Computed values

With r2SCAN, we obtain for Cu replacing Co at the Σ9 (221) symmetric tilt grain boundary about [11̄0] in fluorite-type CoSi₂ (lowest-energy site, one solute atom per 1.27 nm²) a solute-to-nearest-Si distance for the Cu solute of 2.22 Å, a solute-to-nearest-Co distance for the Cu solute of 2.72 Å, a Bader partial charge of the Cu impurity atom of -0.82 e and a copper solute atomic volume from Voronoi analysis of 11.9 Å3.